According to PBEsol, Y$_{6}$C$_{3}$Se$_{2}$S (C2/m) ((001)-plane biaxial strain: +0.5%) (remark: without LO-TO splitting) has an ω$_{max}$(Γ) of 450 cm⁻¹.
According to r2SCAN, Mg2CdHgTe4 (P3m1) (+1% biaxial strain in the (0001) plane) (remark: without LO-TO splitting) has an ω$_{max}$(Γ) of 261 cm⁻¹.
According to PBEsol, AlInB$_{2}$N$_{4}$ (I$\bar{4}$2m) (remark: without LO-TO splitting) has an ω$_{max}$(Γ) of 891 cm⁻¹.
At the PET-OMat-S (machine-learned potential) level, Pb$_{5}$MgSSe$_{5}$ (P2/m) ((001)-plane biaxial strain: +1.5%) (remark: without LO-TO splitting) shows an ω$_{max}$(Γ) of 193 cm⁻¹.